When Sc17OsMo3O36 (space group P1) is calculated with DFT-r2SCAN (remark: the magnetic order is undecided), the magnetic moment is 0.02 μ_B/atom.